At the r²SCAN level, a vacancy of O next to a vacancy of O in HfZrO4 (space group Pc) (polar orthorhombic phase, Hf and Zr in alternate (001) planes, charge +2, on the O site with 2 Hf at 2.04 to 2.13 Å and 1 Zr at 2.17 Å and the O site with 2 Hf at 2.12 to 2.24 Å and 2 Zr at 2.15 to 2.26 Å) (remark: such values missed their lab check) shows an O 1s binding energy shift relative to defect-free bulk in the initial-state approximation (single atom 1.7 Å from the defect centre) of 0.84 eV, an O 1s binding energy shift relative to defect-free bulk in the initial-state approximation (single atom 1.8 Å from the defect centre) of 0.56 eV, an O 1s binding energy shift relative to defect-free bulk in the initial-state approximation (single atom 2.7 Å from the defect centre) of 0.30 eV, an O 1s binding energy shift relative to defect-free bulk in the initial-state approximation (single atom 2.9 Å from the defect centre) of 0.63 eV, an O 1s binding energy shift relative to defect-free bulk in the initial-state approximation (single atom 3.1 Å from the defect centre) of 0.67 eV and an O 1s binding energy shift relative to defect-free bulk in the initial-state approximation (single atom 3.4 Å from the defect centre) of 0.34 eV. At the r²SCAN level, the C-O pair (C_Al–O_i) in α-aluminum(III) oxide (net charge -3 e) (remark: such values missed their lab check) shows an O 1s binding energy shift relative to defect-free bulk in the initial-state approximation (single atom 1.1 Å from the defect centre) of -0.71 eV, an O 1s binding energy shift relative to defect-free bulk in the initial-state approximation (single atom 1.5 Å from the defect centre) of -0.32 eV, an O 1s binding energy shift relative to defect-free bulk in the initial-state approximation (single atom 2.2 Å from the defect centre) of -2.76 eV, an initial-state O 1s ΔBE referenced to the defect-free host (1 atom, distance to defect center 2.5 Å, algebraic minimum over 2 nonequivalent sites at that distance) of -2.38 eV, an initial-state O 1s core-level binding energy shift relative to the pristine crystal for an atom 2.5 Å from the defect center (higher value of 2 inequivalent site types at that distance) of -2.28 eV and an O 1s binding energy shift relative to defect-free bulk in the initial-state approximation (single atom 2.7 Å from the defect centre) of -1.38 eV. At the r²SCAN level, B on Si's site next to a vacancy of O in alpha-quartz SiO2 (space group P3221) (charge +1) (remark: such values missed their lab check; an unsure alignment) shows an O 1s binding energy shift relative to defect-free bulk in the initial-state approximation (single atom 2.3 Å from the defect centre) of 1.24 eV, a Si 2p binding energy shift relative to defect-free bulk in the initial-state approximation (single atom 2.3 Å from the defect centre) of 1.81 eV, an initial-state O 1s core-level binding-energy shift relative to the perfect crystal, averaged over 2 atoms 2.5 Å from the defect center of 1.35 eV, an O 1s binding energy shift relative to defect-free bulk in the initial-state approximation (single atom 2.7 Å from the defect centre) of 0.51 eV, an O 1s binding energy shift relative to defect-free bulk in the initial-state approximation (single atom 2.9 Å from the defect centre) of 0.59 eV and a Si 2p binding energy shift relative to defect-free bulk in the initial-state approximation (single atom 3.3 Å from the defect centre) of 0.80 eV. At the r²SCAN level, C on O's site in monoclinic HfO2 (space group P21/c) (charge -2, on the O site with 4 Hf at 2.14 to 2.25 Å) (remark: such values missed their lab check) shows an O 1s binding energy shift relative to defect-free bulk in the initial-state approximation (single atom 3.3 Å from the defect centre) of -0.51 eV, an O 1s binding energy shift relative to defect-free bulk in the initial-state approximation (single atom 3.5 Å from the defect centre) of -0.46 eV, an O 1s binding energy shift relative to defect-free bulk in the initial-state approximation (single atom 3.6 Å from the defect centre) of -0.35 eV, an O 1s binding energy shift relative to defect-free bulk in the initial-state approximation (single atom 4.1 Å from the defect centre) of -0.54 eV and an O 1s binding energy shift relative to defect-free bulk in the initial-state approximation (single atom 4.3 Å from the defect centre) of -0.63 eV. According to r²SCAN, Al on Ga's site next to interstitial H in InGaZnO4 (space group P2/m) (Ga and Zn ordered in rows, charge +1) (remark: such values missed their lab check) has an O 1s binding energy shift relative to defect-free bulk in the initial-state approximation (single atom 5.1 Å from the defect centre) of 0.54 eV.